Calculated properties

Crystal, Symmetry, System, Method, Remark, Result
CaPtAu2, P4/mmm, -, BLYP, -, "bulk resistivity × MFP, basal plane 17.21 10⁻¹⁶ Ω m²; out-of-plane (c-axis) ρλ product 24.88 10⁻¹⁶ Ω m²"
AuNiSbSn, P3m1, -, r²SCAN, -, "bulk resistivity × MFP, basal plane 10.32 10⁻¹⁶ Ω m²; out-of-plane (c-axis) ρλ product 17.08 10⁻¹⁶ Ω m²"
Ge2Ni2Sc, I4/mmm, -, PBEsol, -, "bulk resistivity × MFP, basal plane 11.43 10⁻¹⁶ Ω m²; out-of-plane (c-axis) ρλ product 6.746 10⁻¹⁶ Ω m²; Poisson's ratio (Voigt–Reuss–Hill average) 0.354; polycrystalline longitudinal elastic wave velocity v_l 5.289 km s⁻¹; transverse acoustic velocity v_T in polycrystalline form 2.514 km s⁻¹; Debye characteristic temperature from elastic data 344.2 K"
Ni2P2Zr, P-3m1, -, PBEsol, -, "bulk resistivity × MFP, basal plane 9.275 10⁻¹⁶ Ω m²; out-of-plane (c-axis) ρλ product 7.697 10⁻¹⁶ Ω m²; Poisson's ratio (Voigt–Reuss–Hill average) 0.312; polycrystalline longitudinal elastic wave velocity v_l 6.579 km s⁻¹; transverse acoustic velocity v_T in polycrystalline form 3.442 km s⁻¹; Debye characteristic temperature from elastic data 475.2 K"
AlNbPt2, P4/mmm, -, r2SCAN+rVV10, -, "bulk resistivity × MFP, basal plane 8.012 10⁻¹⁶ Ω m²; out-of-plane (c-axis) ρλ product 13.29 10⁻¹⁶ Ω m²"
beta-Sn, I41/amd, -, LDA, -, "bulk resistivity × MFP, basal plane 7.889 10⁻¹⁶ Ω m²; out-of-plane (c-axis) ρλ product 9.080 10⁻¹⁶ Ω m²"
HfP2Pd2, P-3m1, -, PBEsol, -, "bulk resistivity × MFP, basal plane 9.150 10⁻¹⁶ Ω m²; out-of-plane (c-axis) ρλ product 8.134 10⁻¹⁶ Ω m²; Poisson's ratio (Voigt–Reuss–Hill average) 0.349; polycrystalline longitudinal elastic wave velocity v_l 5.057 km s⁻¹; transverse acoustic velocity v_T in polycrystalline form 2.436 km s⁻¹; Debye characteristic temperature from elastic data 323.7 K"
C2V2W, R3m, -, PBEsol, -, "bulk resistivity × MFP, basal plane 8.520 10⁻¹⁶ Ω m²; out-of-plane (c-axis) ρλ product 6.047 10⁻¹⁶ Ω m²; Poisson's ratio (Voigt–Reuss–Hill average) 0.286; polycrystalline longitudinal elastic wave velocity v_l 7.052 km s⁻¹; transverse acoustic velocity v_T in polycrystalline form 3.858 km s⁻¹; Debye characteristic temperature from elastic data 587.6 K"
Rh2CuSn, P4/mmm, -, r²SCAN, -, "bulk resistivity × MFP, basal plane 17.25 10⁻¹⁶ Ω m²; out-of-plane (c-axis) ρλ product 16.15 10⁻¹⁶ Ω m²"
NbRh3Ti2, P4/mmm, -, PBEsol, -, "bulk resistivity × MFP, basal plane 7.555 10⁻¹⁶ Ω m²; out-of-plane (c-axis) ρλ product 11.06 10⁻¹⁶ Ω m²; Poisson's ratio (Voigt–Reuss–Hill average) 0.362; polycrystalline longitudinal elastic wave velocity v_l 5.773 km s⁻¹; transverse acoustic velocity v_T in polycrystalline form 2.685 km s⁻¹; Debye characteristic temperature from elastic data 367.3 K"
LaPtAlSi2, I4mm, -, PBEsol, -, "bulk resistivity × MFP, basal plane 13.38 10⁻¹⁶ Ω m²; out-of-plane (c-axis) ρλ product 24.08 10⁻¹⁶ Ω m²; Poisson's ratio (Voigt–Reuss–Hill average) 0.297; polycrystalline longitudinal elastic wave velocity v_l 5.076 km s⁻¹; transverse acoustic velocity v_T in polycrystalline form 2.729 km s⁻¹; Debye characteristic temperature from elastic data 341.9 K"
AlCuMo, I4mm, -, PBEsol, -, "bulk resistivity × MFP, basal plane 8.831 10⁻¹⁶ Ω m²; out-of-plane (c-axis) ρλ product 14.93 10⁻¹⁶ Ω m²"
MgYPdAg, R3m, on the lattice of MgLaPdAg, r²SCAN, -, "bulk resistivity × MFP, basal plane 10.26 10⁻¹⁶ Ω m²; out-of-plane (c-axis) ρλ product 22.37 10⁻¹⁶ Ω m²"
GeSe2Ta, P-6m2, -, r²SCAN, -, "bulk resistivity × MFP, basal plane 13.05 10⁻¹⁶ Ω m²"
MgScZr, I4mm, -, r²SCAN, -, "bulk resistivity × MFP, basal plane 17.83 10⁻¹⁶ Ω m²; out-of-plane (c-axis) ρλ product 39.65 10⁻¹⁶ Ω m²"
Ba2MgPd, R3m, -, r²SCAN, -, "bulk resistivity × MFP, basal plane 43.66 10⁻¹⁶ Ω m²; out-of-plane (c-axis) ρλ product 36.86 10⁻¹⁶ Ω m²"
ordered CaZnSi0.5Ge0.5, P-6m2, -, PBEsol, -, "bulk resistivity × MFP, basal plane 67.74 10⁻¹⁶ Ω m²; out-of-plane (c-axis) ρλ product 75.86 10⁻¹⁶ Ω m²; Poisson's ratio (Voigt–Reuss–Hill average) 0.190; polycrystalline longitudinal elastic wave velocity v_l 5.282 km s⁻¹; transverse acoustic velocity v_T in polycrystalline form 3.267 km s⁻¹; Debye characteristic temperature from elastic data 390.9 K"
BaIr, P63/mmc, -, PBEsol, doubtful, "bulk resistivity × MFP, basal plane 68.68 10⁻¹⁶ Ω m²"
SnZnZr2, I4/mmm, -, r²SCAN, -, "bulk resistivity × MFP, basal plane 11.32 10⁻¹⁶ Ω m²; out-of-plane (c-axis) ρλ product 19.09 10⁻¹⁶ Ω m²"
NiCuAl2, P-6m2, -, r2SCAN+rVV10, -, "bulk resistivity × MFP, basal plane 10.62 10⁻¹⁶ Ω m²; out-of-plane (c-axis) ρλ product 9.655 10⁻¹⁶ Ω m²"
Al3MgSr, I-4m2, -, PBEsol, -, "bulk resistivity × MFP, basal plane 17.99 10⁻¹⁶ Ω m²; out-of-plane (c-axis) ρλ product 43.38 10⁻¹⁶ Ω m²; Poisson's ratio (Voigt–Reuss–Hill average) 0.197; polycrystalline longitudinal elastic wave velocity v_l 6.079 km s⁻¹; transverse acoustic velocity v_T in polycrystalline form 3.734 km s⁻¹; Debye characteristic temperature from elastic data 431.0 K"
HfLaN2, R-3m, -, r²SCAN, -, "bulk resistivity × MFP, basal plane 12.32 10⁻¹⁶ Ω m²; out-of-plane (c-axis) ρλ product 18.04 10⁻¹⁶ Ω m²"
BaPt3B2, P6/mmm, -, PBEsol, -, "bulk resistivity × MFP, basal plane 22.26 10⁻¹⁶ Ω m²; out-of-plane (c-axis) ρλ product 8.890 10⁻¹⁶ Ω m²; Poisson's ratio (Voigt–Reuss–Hill average) 0.332; polycrystalline longitudinal elastic wave velocity v_l 4.532 km s⁻¹; transverse acoustic velocity v_T in polycrystalline form 2.273 km s⁻¹; Debye characteristic temperature from elastic data 309.3 K"
AlCuGa, P4/nmm, -, PBEsol, -, "bulk resistivity × MFP, basal plane 8.974 10⁻¹⁶ Ω m²; out-of-plane (c-axis) ρλ product 9.953 10⁻¹⁶ Ω m²; Poisson's ratio (Voigt–Reuss–Hill average) 0.284; polycrystalline longitudinal elastic wave velocity v_l 5.391 km s⁻¹; transverse acoustic velocity v_T in polycrystalline form 2.961 km s⁻¹; Debye characteristic temperature from elastic data 393.0 K"
TiRhPt, P63/mmc, -, PBEsol, -, "bulk resistivity × MFP, basal plane 19.98 10⁻¹⁶ Ω m²; out-of-plane (c-axis) ρλ product 8.449 10⁻¹⁶ Ω m²; Poisson's ratio (Voigt–Reuss–Hill average) 0.364; polycrystalline longitudinal elastic wave velocity v_l 5.046 km s⁻¹; transverse acoustic velocity v_T in polycrystalline form 2.334 km s⁻¹; Debye characteristic temperature from elastic data 321.0 K"
LaNSc2, R-3m, -, r²SCAN, -, "bulk resistivity × MFP, basal plane 7.428 10⁻¹⁶ Ω m²; out-of-plane (c-axis) ρλ product 26.78 10⁻¹⁶ Ω m²"
Ag2AlSr, R-3m, -, PBEsol, -, "bulk resistivity × MFP, basal plane 8.889 10⁻¹⁶ Ω m²; Poisson's ratio (Voigt–Reuss–Hill average) 0.284; polycrystalline longitudinal elastic wave velocity v_l 3.773 km s⁻¹; transverse acoustic velocity v_T in polycrystalline form 2.073 km s⁻¹; Debye characteristic temperature from elastic data 238.7 K"
WCu, P4/mmm, on the lattice of WIr, LDA, -, "bulk resistivity × MFP, basal plane 6.396 10⁻¹⁶ Ω m²; out-of-plane (c-axis) ρλ product 9.948 10⁻¹⁶ Ω m²"
trigonal BaSi2, P-3m1, -1.5% biaxial strain in the (0001) plane, r²SCAN, -, "bulk resistivity × MFP, basal plane 27.22 10⁻¹⁶ Ω m²; out-of-plane (c-axis) ρλ product 33.51 10⁻¹⁶ Ω m²; strain energy per atom 5.155 meV per atom; average in-plane normal stress (+ tensile, − compressive) -2.219 GPa"
Ag5La, P6/mmm, -, PBEsol, -, "bulk resistivity × MFP, basal plane 22.97 10⁻¹⁶ Ω m²; out-of-plane (c-axis) ρλ product 8.221 10⁻¹⁶ Ω m²; Poisson's ratio (Voigt–Reuss–Hill average) 0.349; polycrystalline longitudinal elastic wave velocity v_l 3.831 km s⁻¹; transverse acoustic velocity v_T in polycrystalline form 1.845 km s⁻¹; Debye characteristic temperature from elastic data 225.8 K"
MoSbTi2, P4/mmm, -, r²SCAN, -, "bulk resistivity × MFP, basal plane 15.18 10⁻¹⁶ Ω m²; out-of-plane (c-axis) ρλ product 9.229 10⁻¹⁶ Ω m²"
CaF2-type NiSi2, -, -1% biaxial strain in the (001) plane, r²SCAN, -, "bulk resistivity × MFP, basal plane 14.27 10⁻¹⁶ Ω m²; out-of-plane (c-axis) ρλ product 13.18 10⁻¹⁶ Ω m²; strain energy per atom 1.380 meV per atom; average in-plane normal stress (+ tensile, − compressive) -1.731 GPa"